| compound | symmetry | case | theory | remark | result |
|---|---|---|---|---|---|
| hexagonal nickel(IV) oxide (NiO$_2$) | No. 194 | - | PET-MAD-S 1.6 (machine-learned potential) | doubtful: it includes the strain energy of another functional's geometry | total-energy difference E − E_I4/m -56.28 meV/atom |
| hexagonal InGaSeTe | No. 187 | (0001)-plane biaxial strain: +1%, cell clamped out of plane | PBE+D3(BJ) | - | energy relative to the unstrained structure 1.258 meV/atom; mean in-plane normal stress in the tension-positive convention 0.808 GPa |
| tetragonal SrZnAsF | No. 129 | - | DFT-PBEsol | doubtful | orientationally averaged electronic relative permittivity ε$_r$,∞ 8.570; directionally averaged long-wavelength refractive index 2.928 |
| Mg2InAl3O8 | Cm | -1.6% biaxial strain in the (100) plane | PBEsol+D3(BJ) | - | conduction-band effective mass 0.35 m₀ |
| rhombohedral Mg$_2$SnGeO$_6$ | No. 146 | - | HSE06@PBE | - | computed VBM–CBM gap 4.19 eV |
| hexagonal Ti-Cu compound TiCu | No. 187 | - | BLYP | without LO-TO splitting | highest Γ-point phonon frequency 237 cm⁻¹ |
| trigonal hafnium zirconium carbide HfZr$_2$C$_3$ | No. 164 | - | MACE-MPA-0 (machine-learned potential) | - | cell volume per atom 13.0 Å³/atom |
| 21R-SiC | R3m | -1% uniaxial strain along [0001] | DFT-PBEsol | - | energy relative to the unstrained structure 1.771 meV/atom; applied uniaxial stress (σ > 0 for tension) -5.439 GPa |
| AgLiZnS2 | I-4m2 | - | DFT-PBEsol | - | cell volume per atom 16.8 Å³/atom |
| trigonal chromium titanium niobium nitride CrTiNbN$_3$ | No. 156 | - | DFT-PBEsol | - | lattice parameter a 3.006 Å; c lattice constant 7.224 Å; theoretical density 6.898 g/cm3; average nearest-neighbor distance 2.087 Å; shortest N–neighbor distance in the first coordination shell 2.055 Å; longest N–X distance (X = first-shell neighbor) 2.187 Å |
| TiTa2Si6 | C222 | - | DFT-PBEsol | - | density of states within about 0.2 eV of the Fermi energy 0.236 states/eV per atom |
| HfFeGe | P-62m | - | PW91 | doubtful: it includes the strain energy of another functional's geometry | ΔE$_f$ -0.52 eV/atom |
| PtPdSi | F-43m | - | PET-MAD-S 1.6 (machine-learned potential) | - | polycrystalline shear modulus in the Voigt-Reuss-Hill approximation 53.74 GPa; E$_{Hill}$ 146.3 GPa; elastic constant C$_{11}$ 242.5 GPa; elastic constant C$_{12}$ 141.7 GPa; elastic constant C$_{44}$ 56.09 GPa |
| PtAg3 | Pm-3m | +1.5% biaxial strain in the (001) plane | DFT-PBEsol | without LO-TO splitting | highest Γ-point phonon frequency 188 cm⁻¹ |
| tetragonal PbGeSSe | No. 123 | - | DFT-PBE | - | theoretical density 6.370 g/cm3; average nearest-neighbor distance 2.911 Å; lattice parameter a 4.183 Å; c lattice constant 5.822 Å; average nearest-neighbor distance at the 6-coordinate Ge site 2.942 Å |
| rhombohedral ordered In0.5Ga0.5AlO3 | R3 | +2% biaxial strain in the (0001) plane | HSE06@PBE | - | computed E$_g$ (direct) 4.356 eV |